Computed values

Crystal & Case & Theory & Remark & Isotropic hyperfine coupling to arsenic-75 [MHz] & Axial hyperfine interaction parameter b for ⁷⁵As (where A∥ = a + 2b) [MHz] \\
\hline
GaAs & ($\mathrm{B_{Ga}}$ + $\mathrm{Ga_{As}}$) complex, charge +1, spin 1/2, about Cs symmetry, nucleus: As with 4 Ga at 2.45 to 2.48 Å, 3.79 Å from the atom with the most spin, mean of 2 alike & r2SCAN on HSE06 geometries & probably depends on the cell's size; the isotropic part lacks core polarization; in a test radical the isotropic part was over 25% off the all-electron value & 33.2 & 12.4 \\